- monoclinic InGaZnO₄ (P2/m), complex formed by a Sn dopant on a Ga site and an interstitial F atom, Ga and Zn ordered in rows, charge +1, spin 1/2, about Cs symmetry, nucleus: Zn with 4 O at 1.96 to 1.99 Å, 3.53 Å from the atom with the most spin, mean of 2 alike: r2SCAN on HSE06 geometries (remark: the isotropic part lacks core polarization) ⁶⁷Zn isotropic hyperfine interaction A_iso -10.6 MHz, axial hyperfine parameter b(⁶⁷Zn) (where A∥ = a + 2b) -1.37 MHz